Relaxed structures from a DFT study of Al on Zr's site next to Ti on Hf's site in HfZrO4 (Pc)

They can include metastable forms and reference structures, such as a clean host or a free molecule. Learned potentials proposed many of the starting structures, and made any amorphous part.

A periodic cell (AlHf23O96TiZr23, charge -1), relaxed in HSE06:
144
Lattice="-5.2703 -10.0914 5.0721 -5.2277 5.0457 -10.1443 5.2845 -5.0457 -10.1443" pbc="T T T"
Zr -0.103 -1.201 -17.74
O -1.382 0.192 -16.478
O -1.44 -4.864 -16.43
O -0.689 -2.215 -15.969
Hf 0.217 -3.926 -15.197
Hf -2.397 -1.185 -15.236
Hf -2.363 -6.231 -15.137
O -3.769 -0.182 -13.976
O -3.737 -5.192 -13.929
O -0.973 -5.032 -13.879
O -1.15 0.151 -13.942
O -1.86 -2.233 -13.461
O -4.512 -7.887 -13.411
O -4.513 -2.861 -13.401
O 0.771 -2.875 -13.432
O -1.862 -7.237 -13.339
Zr -5.375 -6.221 -12.662
Zr 2.521 -3.94 -12.746
Zr -0.102 -1.218 -12.682
Zr -2.733 1.179 -12.689
Zr -2.748 -8.903 -12.649
Zr -2.71 -3.873 -12.648
Al -0.306 -6.349 -12.51
O 1.146 -5.313 -11.613
O -4.037 -10.255 -11.391
O -1.401 -9.929 -11.385
O -4.025 -5.225 -11.377
O -1.403 -4.923 -11.407
O 3.857 -4.878 -11.406
O -4.002 -0.178 -11.439
O -1.376 0.177 -11.395
O -5.944 -7.232 -10.876
O -0.703 -7.242 -10.877
O -3.313 -2.854 -10.873
O 1.928 -2.907 -10.886
O -5.944 -2.179 -10.869
O -0.705 -2.235 -10.917
O -3.33 2.218 -10.922
O -3.332 -7.901 -10.848
Hf 2.82 -6.228 -10.166
Hf 0.202 -3.943 -10.24
Hf -5.048 1.172 -10.165
Hf -2.441 -11.287 -10.131
Hf -5.065 -8.909 -10.128
Hf 0.174 -8.905 -10.131
Hf -2.441 -6.224 -10.126
Hf -5.055 -3.853 -10.125
Hf -2.415 -1.175 -10.145
O 1.436 -5.229 -8.957
O -3.801 -10.269 -8.864
O -1.179 -9.913 -8.858
O -6.394 -4.866 -8.855
O -1.178 -4.856 -8.88
O 4.081 -4.872 -8.88
O -3.794 -0.169 -8.937
O -6.439 0.203 -8.878
O -1.157 0.176 -8.851
O -3.786 -5.207 -8.834
O -1.887 -12.302 -8.362
O -7.128 -7.234 -8.35
O 0.719 -2.869 -8.374
O -7.169 -2.18 -8.374
O -1.899 -2.176 -8.356
O -4.521 2.217 -8.42
O -4.535 -7.897 -8.329
O 0.704 -7.908 -8.328
O -1.907 -7.228 -8.338
O 3.336 -7.215 -8.348
O -4.513 -2.842 -8.337
Zr -0.137 -11.273 -7.59
Zr -2.773 -8.906 -7.591
Zr 2.476 -8.905 -7.589
Zr -5.375 -6.198 -7.553
Zr -0.155 -6.227 -7.611
Zr 2.474 -3.865 -7.636
Zr -7.993 -3.84 -7.573
Zr -2.758 -3.825 -7.585
Zr -5.411 -1.161 -7.626
Zr -0.143 -1.21 -7.579
Zr -2.788 1.16 -7.574
O -4.173 -0.046 -6.488
O 1.226 -5.22 -6.374
O -4.033 -10.283 -6.32
O 1.192 -10.259 -6.312
O -1.429 -9.914 -6.313
O -9.293 -5.208 -6.312
O -4.037 -5.105 -6.272
O -6.674 -4.878 -6.312
O -1.411 -4.846 -6.328
O -1.479 0.1 -6.269
O -3.361 2.247 -5.859
O -0.716 -12.288 -5.792
O -3.357 -7.856 -5.813
O 1.892 -7.878 -5.808
O -5.963 -7.238 -5.787
O -0.727 -7.223 -5.795
O -8.581 -2.839 -5.767
O 1.927 -2.842 -5.825
O -5.975 -2.205 -5.846
O -0.688 -2.195 -5.783
O -3.28 -2.668 -5.727
Hf 0.187 -13.952 -5.055
Hf -2.459 -11.304 -5.071
Hf -5.068 -8.918 -5.058
Hf 0.18 -8.901 -5.058
Hf 0.199 -3.877 -5.077
Hf -7.697 -6.223 -5.049
Hf -2.452 -6.186 -5.046
Ti -2.323 -1.235 -4.986
Hf -5.055 -3.742 -4.947
O -3.518 -0.074 -4.109
O -3.803 -10.261 -3.799
O -1.174 -9.923 -3.794
O -9.062 -5.202 -3.792
O -3.797 -5.138 -3.762
O -1.171 -4.863 -3.811
O -6.425 -4.85 -3.788
O -1.064 0.142 -3.771
O -1.916 -12.275 -3.268
O -4.529 -7.885 -3.287
O -7.168 -7.226 -3.27
O -1.923 -7.223 -3.276
O 0.739 -2.865 -3.299
O -1.89 -2.157 -3.334
O -4.581 -2.711 -3.172
Zr -2.78 -8.906 -2.524
Zr -5.416 -6.232 -2.518
Zr -0.153 -6.225 -2.541
Zr -2.816 -3.775 -2.495
Zr -0.093 -1.186 -2.519
O -4.057 -10.258 -1.252
O -1.425 -4.858 -1.273
O -1.42 -9.9 -1.243
O -4.064 -5.216 -1.243
O -0.748 -2.217 -0.774
O -3.352 -7.882 -0.741
O -5.986 -7.268 -0.743
O -3.342 -2.883 -0.67
Hf -2.442 -11.272 0.016
Hf -5.079 -8.919 0.025
Hf -2.471 -6.202 -0.008
O -3.765 -10.254 1.286
O -3.835 -5.223 1.282
O -4.546 -7.901 1.813

A periodic cell (AlHf23O96TiZr23, charge -2, net moment 1 μB), relaxed in HSE06:
144
Lattice="-5.2703 -10.0914 5.0721 -5.2277 5.0457 -10.1443 5.2845 -5.0457 -10.1443" pbc="T T T"
Zr -0.103 -1.201 -17.726
O -1.381 0.19 -16.465
O -1.38 -4.863 -16.446
O -0.678 -2.201 -15.941
Hf 0.231 -3.912 -15.17
Hf -2.395 -1.185 -15.223
Hf -2.366 -6.228 -15.148
O -3.768 -0.177 -13.973
O -3.76 -5.207 -13.931
O -1.036 -4.981 -13.883
O -1.154 0.165 -13.938
O 0.757 -2.799 -13.457
O -4.52 -7.9 -13.406
O -4.529 -2.864 -13.407
O -1.886 -2.208 -13.435
O -1.873 -7.222 -13.343
Zr -2.746 -8.901 -12.653
Zr -5.384 -6.233 -12.666
Zr -2.731 -3.875 -12.661
Zr 2.495 -3.927 -12.653
Zr -0.114 -1.198 -12.67
Zr -2.743 1.183 -12.685
Al -0.319 -6.31 -12.518
O 1.004 -5.2 -11.697
O -4.034 -10.258 -11.387
O -1.41 -9.921 -11.381
O -4.052 -5.225 -11.384
O -1.473 -4.915 -11.396
O -4.012 -0.18 -11.43
O -1.387 0.183 -11.397
O 3.826 -4.917 -11.347
O -3.342 -7.9 -10.859
O -5.945 -7.227 -10.863
O -0.713 -7.225 -10.886
O -3.333 -2.853 -10.87
O 1.91 -2.884 -10.866
O -5.96 -2.188 -10.873
O -0.715 -2.233 -10.904
O -3.319 2.205 -10.897
Hf 0.192 -3.976 -10.244
Hf -5.06 1.166 -10.164
Hf -2.44 -11.289 -10.117
Hf -5.067 -8.913 -10.13
Hf 0.189 -8.861 -10.113
Hf -2.46 -6.226 -10.131
Hf -5.072 -3.859 -10.136
Hf -2.416 -1.186 -10.146
Ti 2.944 -6.276 -10.048
O 1.441 -5.249 -8.984
O -3.794 -10.241 -8.865
O -1.174 -9.908 -8.855
O -6.412 -4.864 -8.857
O -1.19 -4.862 -8.886
O -3.796 -0.179 -8.908
O -6.431 0.183 -8.876
O -1.155 0.165 -8.881
O -3.807 -5.217 -8.844
O 4.096 -4.865 -8.832
O 0.727 -2.881 -8.371
O -7.161 -2.183 -8.358
O -4.521 2.193 -8.398
O -1.899 -12.288 -8.341
O -4.533 -7.894 -8.325
O 0.701 -7.929 -8.283
O -7.141 -7.232 -8.342
O -1.902 -7.232 -8.347
O 3.366 -7.239 -8.321
O -4.529 -2.851 -8.349
O -1.91 -2.171 -8.336
Zr 2.473 -3.906 -7.669
Zr -0.142 -11.273 -7.596
Zr -2.763 -8.9 -7.586
Zr 2.487 -8.911 -7.585
Zr -5.386 -6.205 -7.569
Zr -0.142 -6.215 -7.63
Zr -8.008 -3.846 -7.571
Zr -2.772 -3.848 -7.589
Zr -5.399 -1.176 -7.614
Zr -0.112 -1.215 -7.616
Zr -2.773 1.185 -7.614
O 1.234 -5.233 -6.376
O -4.039 -0.177 -6.393
O -4.031 -10.277 -6.317
O 1.216 -10.274 -6.308
O -1.414 -9.919 -6.313
O -9.299 -5.22 -6.313
O -4.037 -5.194 -6.276
O -6.668 -4.871 -6.308
O -1.401 -4.858 -6.342
O -1.385 0.205 -6.332
O -3.353 2.235 -5.882
O -0.722 -12.303 -5.797
O -3.337 -7.877 -5.79
O 1.915 -7.899 -5.786
O -5.966 -7.241 -5.792
O -0.72 -7.226 -5.797
O -8.586 -2.852 -5.756
O 1.935 -2.858 -5.826
O -3.334 -2.826 -5.796
O -5.976 -2.205 -5.83
O -0.679 -2.201 -5.834
Hf -2.452 -11.3 -5.066
Hf -5.066 -8.907 -5.062
Hf 0.181 -8.902 -5.064
Hf -7.695 -6.22 -5.054
Hf 0.203 -3.873 -5.085
Hf -2.409 -1.152 -5.087
Hf 0.167 -13.978 -5.05
Hf -2.447 -6.176 -5.039
Hf -5.048 -3.777 -4.961
O -3.609 0.026 -3.993
O -3.804 -10.261 -3.799
O -1.182 -9.922 -3.796
O -9.06 -5.218 -3.791
O -6.429 -4.859 -3.777
O -1.149 -4.879 -3.826
O -1.092 0.158 -3.773
O -3.792 -5.119 -3.738
O -1.921 -12.281 -3.271
O -4.539 -7.883 -3.277
O -7.156 -7.228 -3.276
O -1.929 -7.224 -3.271
O 0.739 -2.855 -3.307
O -1.892 -2.175 -3.319
O -4.587 -2.672 -3.2
Zr -2.779 -8.904 -2.526
Zr -5.402 -6.212 -2.496
Zr -0.162 -6.22 -2.544
Zr -0.148 -1.204 -2.497
Zr -2.829 -3.704 -2.425
O -4.04 -10.271 -1.255
O -1.436 -4.878 -1.274
O -1.431 -9.904 -1.247
O -4.076 -5.192 -1.217
O -0.736 -2.273 -0.8
O -3.358 -7.877 -0.744
O -5.973 -7.237 -0.711
O -3.339 -2.84 -0.622
Hf -2.46 -11.28 0.011
Hf -5.071 -8.918 0.022
Hf -2.473 -6.201 0
O -3.78 -10.249 1.281
O -3.827 -5.225 1.294
O -4.543 -7.897 1.816

A periodic cell (AlHf23O96TiZr23, charge -2, net moment 1 μB), relaxed in HSE06:
144
Lattice="-5.2703 -10.0914 5.0721 -5.2277 5.0457 -10.1443 5.2845 -5.0457 -10.1443" pbc="T T T"
Zr -0.114 -1.212 -17.724
O -1.38 0.191 -16.475
O -1.378 -4.864 -16.441
O -0.673 -2.198 -15.919
Hf 0.232 -3.917 -15.163
Hf -2.397 -1.188 -15.224
Hf -2.368 -6.231 -15.145
O -3.775 -0.182 -13.969
O -3.765 -5.213 -13.926
O -1.038 -4.988 -13.879
O -1.161 0.163 -13.94
O -4.533 -7.915 -13.4
O -4.538 -2.869 -13.395
O 0.751 -2.809 -13.444
O -1.895 -2.209 -13.426
O -1.882 -7.227 -13.338
Zr -2.754 -8.909 -12.652
Zr -5.387 -6.242 -12.661
Zr -2.735 -3.878 -12.657
Zr -0.121 -1.203 -12.668
Zr -2.749 1.179 -12.681
Zr 2.499 -3.932 -12.648
Al -0.324 -6.318 -12.514
O 1.016 -5.224 -11.682
O -4.034 -10.266 -11.385
O -1.413 -9.925 -11.378
O -4.055 -5.229 -11.381
O -1.47 -4.921 -11.396
O 3.868 -4.885 -11.38
O -4.017 -0.181 -11.426
O -1.39 0.178 -11.396
O -3.347 -7.905 -10.857
O -5.947 -7.228 -10.855
O -0.719 -7.233 -10.88
O -3.335 -2.859 -10.864
O 1.912 -2.897 -10.857
O -5.961 -2.181 -10.869
O -0.717 -2.238 -10.898
O -3.319 2.198 -10.887
Hf 0.191 -3.984 -10.242
Hf -5.063 1.173 -10.156
Hf -2.444 -11.294 -10.114
Hf -5.069 -8.92 -10.131
Hf 0.18 -8.869 -10.106
Ti 2.912 -6.295 -10.072
Hf -2.464 -6.231 -10.129
Hf -5.076 -3.859 -10.134
Hf -2.419 -1.189 -10.143
O 1.421 -5.27 -8.977
O -3.8 -10.248 -8.862
O -1.18 -9.913 -8.853
O -6.416 -4.867 -8.855
O -1.198 -4.865 -8.885
O 4.079 -4.905 -8.868
O -3.8 -0.182 -8.906
O -6.434 0.182 -8.873
O -1.158 0.159 -8.88
O -3.813 -5.22 -8.844
O 0.723 -2.892 -8.366
O -7.164 -2.182 -8.358
O -4.523 2.181 -8.379
O -1.901 -12.292 -8.335
O -4.538 -7.902 -8.322
O 0.693 -7.938 -8.278
O -7.148 -7.233 -8.336
O -1.909 -7.235 -8.342
O 3.359 -7.243 -8.273
O -4.533 -2.854 -8.343
O -1.914 -2.174 -8.33
Zr 2.465 -3.921 -7.674
Zr -0.142 -11.277 -7.589
Zr -2.768 -8.907 -7.583
Zr 2.484 -8.91 -7.577
Zr -5.388 -6.211 -7.57
Zr -0.146 -6.22 -7.627
Zr -2.775 -3.853 -7.588
Zr -8.006 -3.848 -7.571
Zr -5.401 -1.176 -7.612
Zr -0.115 -1.22 -7.614
Zr -2.774 1.179 -7.61
O 1.232 -5.239 -6.371
O -4.036 -0.187 -6.388
O -4.034 -10.285 -6.315
O 1.214 -10.28 -6.301
O -1.417 -9.921 -6.31
O -9.278 -5.226 -6.315
O -4.035 -5.203 -6.278
O -6.659 -4.868 -6.304
O -1.401 -4.862 -6.34
O -1.385 0.198 -6.335
O -3.35 2.224 -5.871
O -0.718 -12.295 -5.784
O -3.34 -7.884 -5.786
O 1.912 -7.907 -5.768
O -5.968 -7.244 -5.79
O -0.722 -7.23 -5.789
O -8.586 -2.856 -5.754
O 1.932 -2.864 -5.823
O -3.334 -2.837 -5.786
O -5.978 -2.207 -5.829
O -0.681 -2.206 -5.827
Hf 0.164 -13.987 -5.059
Hf -2.453 -11.306 -5.062
Hf -5.069 -8.913 -5.06
Hf 0.178 -8.909 -5.057
Hf -7.695 -6.221 -5.053
Hf 0.201 -3.876 -5.08
Hf -2.41 -1.156 -5.084
Hf -2.448 -6.183 -5.04
Hf -5.057 -3.787 -4.971
O -3.611 0.018 -3.984
O -3.808 -10.268 -3.796
O -1.187 -9.93 -3.791
O -9.068 -5.225 -3.79
O -6.435 -4.863 -3.774
O -1.162 -4.877 -3.822
O -1.093 0.148 -3.79
O -3.802 -5.128 -3.742
O -1.925 -12.295 -3.267
O -4.544 -7.89 -3.272
O -7.159 -7.231 -3.271
O -1.935 -7.223 -3.266
O 0.729 -2.861 -3.292
O -1.896 -2.175 -3.298
O -4.595 -2.682 -3.2
Zr -2.782 -8.908 -2.523
Zr -5.408 -6.218 -2.493
Zr -0.165 -6.219 -2.541
Zr -0.148 -1.19 -2.495
Zr -2.845 -3.715 -2.444
O -4.04 -10.275 -1.253
O -1.438 -4.852 -1.267
O -1.433 -9.906 -1.243
O -4.076 -5.187 -1.218
O -3.358 -7.875 -0.741
O -5.974 -7.238 -0.708
O -0.718 -2.218 -0.742
O -3.354 -2.819 -0.625
Hf -2.462 -11.285 0.012
Hf -5.071 -8.92 0.021
Hf -2.472 -6.196 0.002
O -3.783 -10.251 1.283
O -3.833 -5.229 1.294
O -4.547 -7.904 1.822

A periodic cell (AlHf23O96TiZr23, charge -3, net moment 2 μB), relaxed in HSE06:
144
Lattice="-5.2703 -10.0914 5.0721 -5.2277 5.0457 -10.1443 5.2845 -5.0457 -10.1443" pbc="T T T"
Zr -0.137 -1.195 -17.742
O -1.379 0.197 -16.454
O -1.375 -4.859 -16.447
O -0.653 -2.182 -15.893
Hf -2.365 -6.229 -15.152
Hf 0.236 -3.911 -15.166
Hf -2.39 -1.188 -15.223
O -3.759 -0.185 -13.962
O -3.759 -5.211 -13.932
O -1.037 -4.981 -13.884
O -1.153 0.166 -13.933
O -4.514 -7.897 -13.398
O -4.531 -2.875 -13.394
O 0.758 -2.814 -13.437
O -1.89 -2.207 -13.417
O -1.877 -7.221 -13.339
Zr -2.757 -8.904 -12.658
Zr -5.387 -6.242 -12.669
Zr -2.728 -3.882 -12.663
Zr -0.114 -1.205 -12.67
Zr -2.741 1.181 -12.685
Zr 2.513 -3.94 -12.649
Al -0.316 -6.317 -12.511
O 1.041 -5.229 -11.67
O -4.029 -10.263 -11.393
O -1.409 -9.924 -11.384
O -4.043 -5.23 -11.387
O -1.453 -4.923 -11.406
O 3.963 -4.812 -11.426
O -4.011 -0.183 -11.429
O -1.38 0.178 -11.4
O -3.339 -7.908 -10.853
O -5.935 -7.225 -10.851
O -0.717 -7.231 -10.88
O -3.326 -2.862 -10.865
O 1.928 -2.898 -10.857
O -5.957 -2.192 -10.869
O -0.709 -2.233 -10.895
O -3.299 2.187 -10.885
Hf 0.202 -3.982 -10.235
Hf -5.07 1.178 -10.175
Hf -2.44 -11.294 -10.12
Hf -5.066 -8.924 -10.135
Hf 0.188 -8.882 -10.117
Hf -2.458 -6.229 -10.136
Ti 2.882 -6.232 -10.085
Hf -5.072 -3.863 -10.14
Hf -2.417 -1.185 -10.149
O -3.797 -10.251 -8.867
O 1.35 -5.244 -8.916
O -6.413 -4.863 -8.859
O -1.223 -4.847 -8.894
O -3.801 -0.186 -8.909
O -6.44 0.19 -8.884
O -1.16 0.169 -8.893
O -1.186 -9.921 -8.849
O -3.818 -5.226 -8.849
O 4.079 -4.798 -8.816
O -4.535 -2.854 -8.35
O 0.731 -2.856 -8.39
O -7.163 -2.179 -8.356
O -4.526 2.194 -8.403
O -1.897 -12.297 -8.335
O -4.533 -7.905 -8.319
O 0.689 -7.939 -8.278
O -7.137 -7.228 -8.338
O -1.907 -7.229 -8.346
O -1.918 -2.165 -8.337
O 3.369 -7.226 -8.216
Zr 2.467 -3.92 -7.676
Zr -0.14 -11.278 -7.586
Zr -2.762 -8.905 -7.589
Zr 2.482 -8.897 -7.587
Zr -5.38 -6.207 -7.574
Zr -0.145 -6.205 -7.634
Zr -8.001 -3.852 -7.577
Zr -2.775 -3.851 -7.598
Zr -5.403 -1.169 -7.621
Zr -0.115 -1.209 -7.626
Zr -2.782 1.187 -7.624
O 1.236 -5.239 -6.352
O -4.04 -0.178 -6.396
O -1.386 0.204 -6.355
O -4.026 -10.284 -6.32
O 1.22 -10.277 -6.305
O -1.414 -9.913 -6.311
O -9.246 -5.248 -6.322
O -4.027 -5.201 -6.282
O -6.644 -4.862 -6.311
O -1.399 -4.858 -6.349
O -0.675 -2.206 -5.852
O -3.344 2.223 -5.875
O -0.7 -12.267 -5.759
O -3.333 -7.88 -5.789
O 1.92 -7.91 -5.76
O -5.959 -7.237 -5.791
O -0.717 -7.228 -5.786
O -8.58 -2.856 -5.763
O 1.941 -2.859 -5.828
O -3.335 -2.83 -5.806
O -5.973 -2.2 -5.831
Hf 0.169 -13.997 -5.071
Hf -2.445 -11.304 -5.057
Hf -5.061 -8.909 -5.068
Hf 0.182 -8.905 -5.063
Hf -7.692 -6.217 -5.064
Hf 0.209 -3.87 -5.081
Hf -2.406 -1.151 -5.101
Hf -2.441 -6.174 -5.039
Hf -5.044 -3.779 -4.97
O -3.608 0.015 -3.989
O -3.805 -10.249 -3.806
O -1.182 -9.915 -3.793
O -9.072 -5.219 -3.802
O -6.436 -4.855 -3.782
O -1.132 -4.898 -3.839
O -1.097 0.137 -3.821
O -3.793 -5.116 -3.744
O -1.882 -2.191 -3.353
O -4.542 -7.885 -3.276
O -7.163 -7.224 -3.274
O -1.934 -7.224 -3.266
O 0.759 -2.855 -3.318
O -1.936 -12.256 -3.245
O -4.595 -2.665 -3.213
Zr -2.775 -8.906 -2.526
Zr -5.405 -6.214 -2.505
Zr -0.158 -6.222 -2.545
Zr -0.152 -1.195 -2.504
Zr -2.838 -3.686 -2.41
O -4.039 -10.276 -1.262
O -1.436 -4.893 -1.285
O -1.428 -9.906 -1.245
O -4.08 -5.243 -1.221
O -0.718 -2.289 -0.854
O -3.347 -7.893 -0.735
O -5.974 -7.241 -0.712
O -3.383 -2.916 -0.648
Hf -2.458 -11.286 0.007
Hf -5.07 -8.922 0.014
Hf -2.478 -6.2 -0.006
O -3.777 -10.246 1.271
O -3.838 -5.237 1.292
O -4.549 -7.909 1.823

A periodic cell (AlHf23O96TiZr23, charge -1), relaxed in DD-r2SCAN (20.5% exact exchange):
144
Lattice="-5.2573 -10.0683 5.0593 -5.2122 5.0342 -10.1186 5.2723 -5.0342 -10.1186" pbc="T T T"
Zr -0.098 -1.2 -17.693
O -1.417 -4.853 -16.388
O -1.366 0.191 -16.433
O -0.68 -2.211 -15.914
Hf 0.223 -3.925 -15.156
Hf -2.389 -1.184 -15.195
Hf -2.353 -6.216 -15.099
O -3.734 -5.193 -13.894
O -3.765 -0.193 -13.94
O -1.152 0.155 -13.908
O -0.979 -5.011 -13.842
O -4.505 -7.885 -13.364
O -4.505 -2.871 -13.355
O 0.764 -2.881 -13.386
O -1.862 -2.219 -13.414
O -1.86 -7.208 -13.289
Zr 2.518 -3.933 -12.707
Zr -2.722 1.171 -12.655
Zr -2.736 -8.886 -12.617
Zr -5.356 -6.209 -12.629
Zr -2.696 -3.874 -12.618
Zr -0.099 -1.216 -12.649
Al -0.303 -6.339 -12.468
O 1.152 -5.313 -11.574
O -4.015 -10.24 -11.36
O -1.386 -9.906 -11.354
O -1.386 -4.919 -11.377
O 3.858 -4.868 -11.374
O -3.981 -0.186 -11.406
O -1.361 0.175 -11.364
O -4.002 -5.222 -11.346
O -0.698 -2.232 -10.876
O -3.316 2.204 -10.878
O -3.316 -7.892 -10.805
O -5.922 -7.216 -10.834
O -0.694 -7.227 -10.837
O -3.297 -2.858 -10.831
O 1.929 -2.909 -10.842
O -5.922 -2.174 -10.828
Hf 0.201 -3.94 -10.209
Hf -2.432 -11.263 -10.105
Hf -5.049 -8.896 -10.102
Hf 0.177 -8.892 -10.103
Hf -2.432 -6.212 -10.098
Hf 2.812 -6.215 -10.141
Hf -5.038 -3.851 -10.099
Hf -2.407 -1.176 -10.119
Hf -5.034 1.165 -10.138
O 1.426 -5.23 -8.932
O 4.064 -4.858 -8.858
O -1.18 -4.841 -8.858
O -3.79 -0.181 -8.911
O -6.426 0.206 -8.856
O -3.796 -10.257 -8.843
O -1.181 -9.887 -8.836
O -3.782 -5.207 -8.813
O -6.383 -4.851 -8.833
O -1.159 0.179 -8.83
O -4.515 2.194 -8.384
O -1.888 -12.267 -8.329
O -4.528 -7.895 -8.296
O 0.697 -7.906 -8.294
O -7.116 -7.21 -8.316
O -1.907 -7.205 -8.304
O 3.322 -7.192 -8.316
O 0.712 -2.877 -8.341
O -4.506 -2.85 -8.306
O -7.154 -2.168 -8.342
O -1.899 -2.164 -8.325
Zr -0.133 -11.25 -7.569
Zr -2.762 -8.891 -7.571
Zr 2.475 -8.89 -7.569
Zr -0.151 -6.215 -7.589
Zr 2.472 -3.862 -7.614
Zr -7.968 -3.835 -7.552
Zr -2.747 -3.822 -7.564
Zr -5.39 -1.161 -7.605
Zr -0.14 -1.21 -7.558
Zr -2.776 1.153 -7.556
Zr -5.357 -6.188 -7.533
O -4.135 -0.074 -6.453
O 1.232 -5.216 -6.353
O -4.011 -10.268 -6.302
O 1.204 -10.246 -6.292
O -1.412 -9.892 -6.295
O -9.257 -5.204 -6.295
O -4.016 -5.105 -6.254
O -6.643 -4.864 -6.291
O -1.397 -4.837 -6.31
O -1.462 0.105 -6.251
O -0.71 -12.261 -5.763
O 1.893 -7.869 -5.779
O -3.343 -7.847 -5.784
O -5.943 -7.222 -5.758
O -0.72 -7.207 -5.764
O 1.925 -2.843 -5.796
O -5.958 -2.201 -5.82
O -0.686 -2.189 -5.756
O -3.348 2.232 -5.832
O -8.553 -2.841 -5.735
O -3.271 -2.676 -5.701
Hf -2.45 -11.28 -5.055
Hf 0.197 -3.871 -5.062
Hf 0.188 -13.928 -5.041
Hf -5.053 -8.904 -5.044
Hf 0.182 -8.888 -5.043
Hf -7.675 -6.21 -5.035
Hf -2.445 -6.174 -5.031
Ti -2.328 -1.224 -4.979
Hf -5.043 -3.742 -4.938
O -3.52 -0.084 -4.083
O -3.8 -10.249 -3.789
O -1.178 -9.897 -3.785
O -9.045 -5.203 -3.783
O -3.795 -5.136 -3.752
O -6.416 -4.834 -3.777
O -1.177 -4.845 -3.801
O -1.07 0.146 -3.765
O -4.523 -7.881 -3.267
O -7.155 -7.203 -3.251
O -1.924 -7.199 -3.256
O 0.73 -2.872 -3.279
O -1.893 -2.144 -3.318
O -1.918 -12.24 -3.247
O -4.578 -2.711 -3.155
Zr -2.77 -8.891 -2.517
Zr -5.398 -6.219 -2.51
Zr -0.15 -6.212 -2.534
Zr -2.805 -3.769 -2.49
Zr -0.095 -1.185 -2.515
O -1.412 -4.847 -1.268
O -4.036 -10.243 -1.246
O -1.406 -9.878 -1.238
O -4.045 -5.211 -1.238
O -0.743 -2.211 -0.759
O -3.339 -7.871 -0.726
O -5.967 -7.251 -0.727
O -3.328 -2.885 -0.655
Hf -2.435 -11.246 0.017
Hf -5.065 -8.905 0.025
Hf -2.462 -6.19 -0.007
O -3.763 -10.241 1.282
O -3.831 -5.222 1.278
O -4.54 -7.897 1.821
